Calculated properties

## monoclinic HfO2 (P21/c), In on Hf's site next to N on O's site, charge +3, spin 1/2, on the O site with 3 Hf at a mean 2.08 Å, about C1 symmetry, nucleus: Hf with 7 O at 2.03 to 2.31 Å, 3.1 Å from the atom with the most spin
PBEsol on HSE06 geometries results
remark: the isotropic part lacks core polarization
A_iso(¹⁷⁷Hf): 26.3 MHz
dipolar ¹⁷⁷Hf hyperfine coupling constant T (A∥ = a_iso + 2T): 2.38 MHz

## HfZrO4 (Pc), F on O's site next to La on Zr's site, polar orthorhombic phase, Hf and Zr in alternate (001) planes, charge +1, spin 1/2, on the O site with 2 Hf and 1 Zr at a mean 2.11 Å, about C1 symmetry, nucleus: Hf with 7 O at 2.02 to 2.27 Å, 4.02 Å from the atom with the most spin
r2SCAN on HSE06 geometries results
remark: a lower, rearranged state exists; the isotropic part lacks core polarization
A_iso(¹⁷⁷Hf): 11.9 MHz
dipolar ¹⁷⁷Hf hyperfine coupling constant T (A∥ = a_iso + 2T): 5.16 MHz

## HfSiO4 (I41/amd, #141), Zn substitutional on Hf (ZnHf), charge -1, spin 1/2, about Cs symmetry, nucleus: Hf with 8 O at 2.08 to 2.30 Å, 2.16 Å from the atom with the most spin
DD-PBE0 on HSE06 geometries results
remark: this charge is never the stable one; the isotropic part lacks core polarization
A_iso(¹⁷⁷Hf): -15.2 MHz
dipolar ¹⁷⁷Hf hyperfine coupling constant T (A∥ = a_iso + 2T): -0.36 MHz